1. HgCH4 (P21/m): r²SCAN+D4 ρ 4.64 g/cm^3, decomposition energy (negative if stable) 265 meV/atom
2. Ca2Ni5B2 (R-3m): DFT-PBE formation energy -0.34 eV/atom
3. MnAlSi (P4/mmm), no spin: DFT-r2SCAN bulk modulus B0 190 GPa
4. Cr3CAs (Cmcm), no spin: DFT-r2SCAN formation energy 0.09 eV/atom